Relaxed structures from a DFT study of S on C's site at the 30° Shockley partial in C (Fd-3m)

They can include metastable forms and reference structures, such as a clean host or a free molecule. Learned potentials proposed many of the starting structures, and made any amorphous part.

The defect in the dipole's cell (C575S), relaxed in r2SCAN:
576
Lattice="13.4648 -12.3769 0.6472 12.7765 12.3769 -0.4994 0 0 10.0687" pbc="T T T"
C 7.865 5.924 -0.18
C 10.815 3.852 -0.055
C 16.621 4.38 -0.077
C 16.613 5.911 -0.084
C 9.342 6.429 -0.1
C 18.057 6.428 -0.127
C 9.368 7.978 -0.07
C 9.401 1.784 -0.026
C 13.771 1.8 0.006
C 10.847 2.31 -0.019
C 15.207 2.32 -0.017
C 15.18 3.859 -0.045
C 12.27 4.367 -0.043
C 12.263 5.907 -0.047
C 13.717 6.42 -0.044
C 13.729 7.959 -0.025
C 10.844 8.485 -0.022
C 15.178 8.469 -0.037
C 10.904 10.029 0.043
C 15.203 10.009 0.001
C 8.115 -0.292 0.132
C 9.506 0.238 0.073
C 12.358 10.544 0.053
C 8.141 -1.855 0.205
C 6.737 -3.944 0.313
C 19.876 -3.871 0.338
C 6.736 -2.457 0.304
C 5.283 -4.432 0.377
C 3.858 -1.86 0.473
C 3.889 -0.281 0.565
C 2.51 0.252 0.63
C 2.632 1.817 0.746
C 21.639 -1.772 0.78
C 25.892 -0.263 0.778
C 24.474 0.266 0.82
C 4.132 2.32 0.805
C 21.577 -0.221 0.931
C 4.163 3.868 0.861
C 21.673 2.383 1.003
C 21.683 3.906 1.014
C 5.646 4.366 0.972
C 7.131 6.455 1.038
C 20.238 1.892 1.12
C 8.609 3.846 1.138
C 18.789 4.406 1.111
C 18.784 5.926 1.108
C 6.028 -0.437 1.203
C 7.183 1.747 1.153
C 15.944 1.811 1.241
C 8.638 2.297 1.185
C 17.373 2.339 1.197
C 13.004 3.853 1.225
C 17.351 3.875 1.168
C 10.074 4.365 1.182
C 14.451 4.369 1.215
C 10.071 5.911 1.177
C 14.442 5.906 1.209
C 11.536 6.422 1.209
C 15.889 6.42 1.188
C 11.557 7.966 1.235
C 15.895 7.952 1.2
C 13.017 8.478 1.248
C 14.567 -0.256 1.322
C 18.878 -0.178 1.317
C 11.653 0.252 1.328
C 15.998 0.268 1.293
C 11.591 1.795 1.264
C 13.034 2.313 1.255
C 13.059 10.022 1.297
C 14.507 10.536 1.291
C 11.755 -10.543 1.396
C 13.211 -10.028 1.393
C 13.241 -8.485 1.432
C 14.703 -7.973 1.445
C 11.783 -4.378 1.447
C 13.227 -3.86 1.433
C 13.189 -2.318 1.399
C 17.583 -2.292 1.443
C 10.283 -1.817 1.414
C 14.627 -1.799 1.385
C 10.223 -0.272 1.357
C 7.347 0.204 1.35
C 10.351 -7.963 1.475
C 10.352 -6.431 1.481
C 14.711 -6.429 1.46
C 11.798 -5.916 1.459
C 16.176 -5.915 1.486
C 16.164 -4.366 1.469
C 8.884 -3.885 1.495
C 17.633 -3.837 1.502
C 8.858 -2.347 1.463
C 19.012 -1.693 1.531
C 20.229 0.417 1.483
C 19.122 -6.44 1.61
C 7.456 -5.94 1.561
C 7.451 -4.42 1.557
C 6.011 -1.91 1.552
C 20.62 -4.344 1.681
C 4.562 -3.919 1.661
C 4.577 -2.394 1.676
C 22.126 -3.87 1.831
C 4.741 0.214 1.797
C 1.792 -0.27 1.873
C 0.375 0.259 1.913
C 22.25 -2.328 1.961
C 23.697 -1.826 1.99
C 23.769 -0.253 2.075
C 22.387 0.29 2.139
C 4.867 1.768 2.059
C 22.401 1.858 2.213
C 6.386 2.251 2.301
C 6.387 3.829 2.283
C 20.96 4.42 2.295
C 7.863 5.925 2.34
C 19.506 2.444 2.364
C 19.504 3.931 2.355
C 7.861 4.359 2.355
C 16.624 4.379 2.44
C 16.614 5.911 2.432
C 9.34 6.428 2.42
C 18.06 6.428 2.39
C 18.112 0.307 2.532
C 9.392 1.783 2.494
C 13.774 1.8 2.523
C 18.092 1.855 2.46
C 10.844 2.308 2.5
C 15.211 2.32 2.5
C 10.813 3.851 2.463
C 15.183 3.859 2.471
C 12.269 4.366 2.475
C 12.263 5.907 2.471
C 13.718 6.42 2.474
C 9.362 7.976 2.451
C 13.732 7.961 2.493
C 10.841 8.484 2.502
C 15.184 8.472 2.481
C 15.217 10.014 2.518
C 13.918 -10.55 2.639
C 12.451 -1.806 2.646
C 12.398 -0.261 2.594
C 16.721 -0.237 2.576
C 9.465 0.24 2.604
C 13.83 0.257 2.572
C 10.907 10.03 2.573
C 12.358 10.544 2.585
C 11.056 -10.013 2.683
C 15.39 -10.034 2.659
C 11.073 -8.476 2.714
C 15.426 -8.49 2.705
C 12.523 -7.966 2.701
C 12.527 -6.427 2.713
C 13.981 -5.914 2.713
C 9.615 -4.39 2.741
C 13.966 -4.373 2.7
C 11.052 -3.867 2.706
C 15.421 -3.855 2.707
C 11.019 -2.326 2.673
C 15.378 -2.313 2.665
C 8.118 -1.836 2.727
C 16.824 -1.783 2.665
C 8.023 -0.301 2.66
C 16.901 -7.985 2.751
C 8.184 -6.441 2.796
C 16.912 -6.431 2.765
C 9.627 -5.922 2.753
C 18.385 -5.916 2.829
C 18.384 -4.351 2.805
C 6.718 -3.902 2.834
C 6.703 -2.356 2.825
C 5.281 -4.423 2.895
C 19.866 -3.818 2.876
C 19.881 -2.254 2.863
C 3.893 -1.86 2.989
C 3.995 -0.301 3.069
C 2.557 0.246 3.131
C 21.448 -1.774 3.153
C 20.277 0.424 3.181
C 25.885 -0.262 3.312
C 21.6 -0.221 3.349
C 2.644 1.812 3.257
C 4.137 2.311 3.317
C 24.466 0.27 3.351
C 4.165 3.864 3.375
C 20.258 1.898 3.543
C 21.681 2.394 3.502
C 21.687 3.912 3.526
C 5.646 4.362 3.488
C 18.788 4.408 3.638
C 18.784 5.928 3.632
C 7.124 6.452 3.557
C 7.16 1.74 3.68
C 8.63 2.291 3.705
C 17.371 2.344 3.721
C 8.604 3.842 3.656
C 13.004 3.853 3.741
C 17.35 3.878 3.693
C 10.072 4.363 3.7
C 14.45 4.369 3.731
C 10.068 5.91 3.694
C 14.442 5.906 3.726
C 11.534 6.421 3.727
C 15.888 6.419 3.705
C 15.894 7.95 3.719
C 14.565 -0.255 3.846
C 18.965 -0.201 3.756
C 11.655 0.252 3.836
C 15.993 0.267 3.82
C 11.592 1.795 3.778
C 15.943 1.812 3.764
C 13.034 2.313 3.77
C 11.552 7.964 3.753
C 13.015 8.477 3.766
C 13.059 10.021 3.814
C 14.51 10.536 3.808
C 11.754 -10.541 3.919
C 13.21 -10.026 3.915
C 13.227 -3.86 3.949
C 13.189 -2.319 3.913
C 10.283 -1.817 3.925
C 14.629 -1.8 3.901
C 10.229 -0.271 3.864
C 7.269 0.202 3.935
C 13.24 -8.484 3.951
C 10.353 -7.96 3.991
C 14.703 -7.973 3.963
C 10.354 -6.429 3.998
C 14.711 -6.429 3.977
C 11.799 -5.915 3.976
C 16.176 -5.915 4.004
C 11.784 -4.377 3.964
C 16.165 -4.367 3.987
C 8.885 -3.885 4.006
C 17.632 -3.841 4.021
C 8.86 -2.347 3.974
C 17.6 -2.292 3.966
C 19.081 -1.738 3.999
C 19.12 -6.446 4.127
C 7.457 -5.94 4.071
C 7.451 -4.42 4.064
C 20.601 -4.356 4.199
C 4.558 -3.922 4.183
C 4.568 -2.402 4.213
C 5.986 -1.907 4.163
C 22.087 -3.865 4.338
C 22.123 -2.314 4.422
C 1.803 -0.271 4.381
C 4.661 0.22 4.381
C 0.384 0.259 4.421
C 23.623 -1.815 4.478
C 5.972 -0.434 4.526
C 23.703 -0.251 4.598
C 4.845 1.776 4.588
C 22.259 0.295 4.658
C 22.357 1.851 4.73
C 6.378 2.261 4.822
C 6.382 3.83 4.801
C 20.962 4.411 4.812
C 19.536 2.345 4.877
C 19.522 3.89 4.869
C 7.858 4.358 4.872
C 7.858 5.922 4.856
C 16.612 5.912 4.95
C 9.332 6.432 4.933
C 18.057 6.429 4.908
C 18.205 0.298 5.027
C 9.401 1.784 5.008
C 13.77 1.801 5.039
C 18.114 1.832 4.966
C 10.847 2.31 5.015
C 15.205 2.322 5.016
C 10.814 3.851 4.979
C 15.18 3.86 4.988
C 12.269 4.366 4.992
C 16.62 4.383 4.957
C 12.262 5.907 4.988
C 13.717 6.419 4.991
C 9.345 7.984 4.961
C 13.729 7.959 5.01
C 10.825 8.486 5.011
C 15.178 8.469 4.998
C 15.205 10.009 5.037
C 12.389 -0.262 5.11
C 16.756 -0.243 5.076
C 9.505 0.238 5.107
C 13.82 0.257 5.088
C 10.865 10.03 5.072
C 12.341 10.545 5.088
C 13.921 -10.55 5.153
C 11.038 -10.021 5.202
C 15.392 -10.036 5.174
C 11.065 -8.481 5.232
C 15.426 -8.493 5.22
C 12.519 -7.97 5.219
C 12.524 -6.43 5.23
C 13.978 -5.916 5.229
C 13.963 -4.374 5.215
C 11.049 -3.867 5.222
C 15.415 -3.857 5.221
C 11.014 -2.326 5.188
C 15.373 -2.313 5.174
C 8.14 -1.855 5.239
C 12.444 -1.806 5.16
C 16.824 -1.787 5.173
C 8.115 -0.292 5.166
C 16.9 -7.988 5.267
C 8.181 -6.44 5.314
C 16.909 -6.436 5.281
C 9.625 -5.922 5.27
C 18.38 -5.922 5.346
C 9.612 -4.389 5.258
C 18.374 -4.358 5.323
C 6.737 -3.944 5.348
C 6.736 -2.457 5.339
C 5.283 -4.432 5.411
C 19.85 -3.825 5.398
C 19.843 -2.25 5.374
C 3.859 -1.861 5.509
C 3.89 -0.281 5.6
C 21.376 -1.771 5.674
C 2.51 0.251 5.666
C 25.885 -0.264 5.814
C 2.632 1.816 5.78
C 4.131 2.318 5.839
C 21.505 -0.224 5.928
C 24.463 0.264 5.854
C 4.161 3.865 5.895
C 21.666 2.381 6.037
C 21.681 3.905 6.048
C 5.643 4.361 6.007
C 18.787 4.407 6.145
C 18.783 5.927 6.142
C 7.119 6.448 6.074
C 6.028 -0.437 6.237
C 7.183 1.747 6.188
C 20.228 1.897 6.152
C 8.638 2.296 6.219
C 17.368 2.345 6.227
C 8.609 3.844 6.172
C 17.349 3.878 6.201
C 10.072 4.365 6.215
C 14.45 4.369 6.249
C 10.067 5.913 6.208
C 14.442 5.906 6.243
C 11.533 6.423 6.241
C 15.889 6.42 6.223
C 15.896 7.952 6.234
C 14.56 -0.255 6.349
C 18.876 -0.204 6.329
C 15.989 0.27 6.32
C 11.59 1.795 6.298
C 15.94 1.813 6.271
C 13.033 2.313 6.288
C 13.003 3.853 6.259
C 11.548 7.967 6.265
C 13.011 8.478 6.279
C 13.05 10.022 6.326
C 14.503 10.537 6.323
C 11.75 -10.545 6.431
C 13.208 -10.029 6.429
C 13.179 -2.319 6.424
C 10.282 -1.817 6.447
C 14.611 -1.801 6.407
C 10.222 -0.272 6.391
C 7.347 0.203 6.385
C 11.651 0.252 6.362
C 13.238 -8.487 6.467
C 10.349 -7.964 6.51
C 14.7 -7.976 6.48
C 10.351 -6.431 6.516
C 14.707 -6.433 6.493
C 11.796 -5.917 6.493
C 16.169 -5.921 6.52
C 11.781 -4.379 6.48
C 16.152 -4.373 6.501
C 8.884 -3.885 6.529
C 13.222 -3.862 6.464
C 17.61 -3.849 6.533
C 8.858 -2.347 6.497
C 17.556 -2.3 6.469
C 19.019 -1.754 6.5
C 20.207 0.423 6.503
C 19.115 -6.45 6.645
C 7.456 -5.94 6.596
C 7.451 -4.42 6.591
C 6.012 -1.91 6.587
C 20.588 -4.362 6.713
C 4.562 -3.919 6.695
C 4.579 -2.394 6.711
C 4.741 0.214 6.831
C 22.077 -3.867 6.856
C 22.1 -2.327 6.944
C 1.79 -0.271 6.907
C 0.371 0.258 6.946
C 23.617 -1.823 6.989
C 23.738 -0.26 7.098
C 4.867 1.767 7.094
C 22.351 0.266 7.165
C 22.386 1.845 7.245
C 6.386 2.25 7.336
C 6.386 3.826 7.317
C 20.957 4.417 7.33
C 19.498 2.442 7.397
C 19.501 3.93 7.39
C 7.861 4.356 7.388
C 7.862 5.918 7.37
C 9.336 6.431 7.449
C 18.059 6.428 7.425
C 18.088 0.304 7.536
C 9.392 1.783 7.529
C 18.081 1.854 7.48
C 10.844 2.308 7.534
C 15.208 2.321 7.533
C 10.813 3.851 7.496
C 15.181 3.859 7.505
C 12.268 4.366 7.509
C 16.623 4.38 7.474
C 12.262 5.908 7.503
C 16.614 5.911 7.467
C 13.717 6.42 7.507
C 9.354 7.983 7.477
C 13.73 7.961 7.525
C 10.831 8.486 7.525
C 15.183 8.472 7.513
C 15.215 10.014 7.55
C 12.396 -0.261 7.627
C 16.694 -0.238 7.594
C 9.466 0.24 7.639
C 13.826 0.258 7.604
C 13.772 1.801 7.556
C 10.879 10.03 7.583
C 12.343 10.544 7.6
C 13.915 -10.551 7.673
C 11.047 -10.021 7.717
C 15.387 -10.036 7.693
C 11.068 -8.481 7.748
C 15.422 -8.494 7.74
C 12.518 -7.97 7.736
C 12.523 -6.431 7.747
C 13.975 -5.918 7.746
C 13.956 -4.377 7.732
C 11.051 -3.868 7.74
C 15.401 -3.86 7.734
C 11.017 -2.327 7.706
C 15.337 -2.315 7.677
C 12.448 -1.806 7.678
C 16.751 -1.793 7.666
C 8.023 -0.301 7.695
C 16.896 -7.989 7.785
C 8.182 -6.443 7.831
C 16.904 -6.439 7.799
C 9.626 -5.923 7.787
C 9.614 -4.391 7.775
C 18.358 -4.368 7.835
C 19.736 -2.27 7.828
C 8.118 -1.836 7.761
C 18.372 -5.926 7.862
C 5.281 -4.423 7.929
C 6.718 -3.902 7.869
C 19.822 -3.831 7.899
C 6.703 -2.356 7.86
C 3.892 -1.86 8.022
C 3.994 -0.301 8.103
C 21.397 -1.776 8.236
C 2.556 0.246 8.164
C 20.247 0.404 8.204
C 25.877 -0.264 8.338
C 2.643 1.811 8.291
C 21.566 -0.238 8.395
C 24.455 0.265 8.379
C 4.136 2.311 8.351
C 4.165 3.863 8.409
C 21.672 2.381 8.534
C 5.646 4.361 8.522
C 20.244 1.883 8.576
C 21.683 3.905 8.56
C 7.129 6.444 8.583
C 18.893 -0.204 8.739
C 7.161 1.74 8.715
C 8.631 2.291 8.739
C 8.605 3.842 8.69
C 17.349 3.876 8.726
C 10.072 4.363 8.732
C 18.787 4.406 8.673
C 10.069 5.911 8.726
C 18.783 5.926 8.667
C 15.888 6.419 8.74
C 15.984 0.268 8.85
C 11.592 1.795 8.813
C 15.939 1.812 8.797
C 13.034 2.313 8.805
C 17.368 2.34 8.752
C 13.004 3.853 8.775
C 14.45 4.369 8.765
C 14.441 5.906 8.76
C 11.535 6.422 8.758
C 11.554 7.966 8.781
C 15.893 7.95 8.752
C 13.015 8.478 8.795
C 13.055 10.021 8.839
C 14.508 10.536 8.835
C 13.206 -10.029 8.948
C 13.183 -2.319 8.949
C 17.477 -2.299 8.937
C 14.616 -1.8 8.932
C 18.822 -1.742 8.854
C 10.23 -0.271 8.899
C 14.559 -0.255 8.879
C 11.656 0.252 8.871
C 11.748 -10.545 8.951
C 13.237 -8.487 8.985
C 10.349 -7.964 9.025
C 14.699 -7.975 8.998
C 10.351 -6.432 9.033
C 14.706 -6.433 9.011
C 11.797 -5.917 9.011
C 16.166 -5.921 9.037
C 11.781 -4.378 8.999
C 16.146 -4.376 9.018
C 8.885 -3.886 9.041
C 13.224 -3.862 8.984
C 17.595 -3.846 9.038
C 8.86 -2.347 9.009
C 10.284 -1.817 8.96
C 7.27 0.202 8.97
C 7.456 -5.941 9.106
C 7.451 -4.421 9.099
C 19.118 -6.447 9.159
C 20.61 -4.37 9.215
C 4.557 -3.922 9.217
C 4.567 -2.402 9.246
C 5.986 -1.907 9.197
C 22.11 -3.868 9.379
C 1.802 -0.272 9.412
C 4.661 0.22 9.415
C 22.202 -2.319 9.486
C 23.656 -1.819 9.507
C 0.383 0.258 9.452
C 5.971 -0.434 9.56
C 23.709 -0.253 9.629
C 4.845 1.777 9.623
C 22.262 0.29 9.697
C 22.357 1.847 9.763
C 6.384 3.832 9.835
C 20.961 4.408 9.846
C 6.379 2.262 9.857
C 19.536 2.335 9.912
C 19.522 3.885 9.903
C 7.861 4.359 9.907
C 18.112 1.826 10
C 12.39 -0.262 10.147
C 16.747 -0.244 10.11
C 13.822 0.257 10.125
C 18.193 0.293 10.054
C 13.921 -10.551 10.186
C 11.037 -10.024 10.235
C 15.392 -10.036 10.208
C 11.016 -2.326 10.225
C 15.363 -2.311 10.216
S 19.968 -2.042 10.23
C 12.447 -1.806 10.199
C 16.798 -1.784 10.199
C 11.065 -8.483 10.266
C 15.426 -8.492 10.255
C 12.518 -7.971 10.253
C 16.901 -7.987 10.301
C 8.181 -6.442 10.348
C 12.524 -6.43 10.265
C 16.909 -6.432 10.315
C 9.625 -5.923 10.305
C 13.977 -5.916 10.265
C 9.612 -4.389 10.293
C 13.962 -4.374 10.252
C 18.373 -4.343 10.347
C 11.05 -3.867 10.258
C 15.412 -3.856 10.258
C 18.382 -5.917 10.376
